Computed values

Pt$_4$CoFe$_5$ (space group Pmmm, no. 47), Ni-on-Co substitution, sublattice concentration 1/4 by PBEsol → electronic density of states near the Fermi level (within about 0.4 eV) 0.898 states/eV per atom, spin polarisation of the electronic states near the Fermi level -28.79 %, M$_{tot}$ per cell 66.5 μB, maximum site-projected spin moment 2.885 μB